Calculated properties

Formula & Space group & Case & Theory & Remark & Result \\
\hline
NaCl-type magnesium selenide & - & - & r2SCAN & - & magnetization M 0.0 μB/atom \\
TaNb7 & I4/mmm & - & r2SCAN & - & E$_{form}$ 0.0 eV atom⁻¹ \\
rhombohedral ErInTe$_2$ & R$\bar{3}$m, rhombohedral & - & HSE06 & 4f levels left out & calculated bandgap 0.2 eV \\
monoclinic copper germanate (CuGeO$_3$) & P2$_1$/c, monoclinic & (11$\bar{1}$) slab & r²SCAN+U+rVV10 & - & surface formation energy 1.1 J m⁻² \\
L12 Fe$_3$Ge & - & - & r2SCAN & - & density ρ 8.11 g/cc; energy relative to competing phases -17 meV/atom; cohesive energy (E$_{coh}$) 4.54 eV atom⁻¹; electronic DOS g(E$_F$) 0.35 per eV per atom \\
Er3CuAu2Al3 & P-62m & (21-30) surface & r2SCAN & - & surface formation energy 1.5 J m⁻² \\
beta-bismuth ferrite & Pnma, orthorhombic & - & r²SCAN+U & - & shear modulus μ 76 GPa; E-modulus 200 GPa \\
rhombohedral Ni$_2$Bi$_3$ & R$\bar{3}$c, rhombohedral & (0001) slab, nonmagnetic calculation & r2SCAN & - & surface formation energy 0.2 J m⁻² \\
rhombohedral PdAl$_4$Si & R$\bar{3}$m, rhombohedral & (01$\bar{1}$2) slab & r2SCAN & - & work function φ 4.1 eV \\
Zr$_3$AlC$_2$ MAX phase & P6$_3$/mmc, hexagonal & compare: mixture & LDA & - & DFT-LDA atomic volume 15.33 Å^3/atom; LDA formation energy -0.802 eV atom⁻¹ \\
hexagonal Pd$_2$Ge & - & - & r2SCAN & - & volume per atom 15 Å^3/atom \\
orthorhombic Mn$_2$Ni & Immm, orthorhombic & - & r²SCAN+rVV10 & - & E$_{form}$ -0.2 eV atom⁻¹ \\